Simulation summary

Calculations on isolated Ag atom on defective free-standing ML 1H-WS2 (one V_S, upper S sublayer) with rev-vdW-DF2 on r2SCAN+rVV10 geometries (remark: not checked against measurements) yield an out-of-plane diffusion barrier across the sheet from the top side, from the landing site of 6.83 eV and a penetration barrier from below, relative to the landing site of 5.44 eV.